GFN1-xTB (tight binding) run on Nb₃MoS₈ (space group Pmm2), uniaxial strain ε = -1% along [001] (remark: doubtful: it relaxed to a cell whose proportions differ from the given one's by over 8%) finished: D(E) averaged from about 0.4 eV below to about 0.4 eV above E_F = 0.713 states/eV per atom, strain energy per atom = 0.544 meV/atom, uniaxial stress σ (positive in tension) = -1.011 GPa